Simulation summary

r²SCAN run on CdHgTe2 [P3m1, #156] finished: volume = 35.5 Å³ per atom
GGA-PBEsol run on Li2MgZrO4 [I-4m2, #119] finished: volume = 9.9 Å³ per atom